ordered Ba1.5Sr0.5GeO4 in Amm2 | HSE | average volume per atom 14.4 Å^3/atom
InAl4NP4 in R3m | GGA-PBEsol | average volume per atom 19.2 Å^3/atom
ScCuTe2 in R-3m | vdW-DF | average volume per atom 26.5 Å^3/atom
Cr2Mo5 in C2/m | GGA-PBEsol | average volume per atom 14.2 Å^3/atom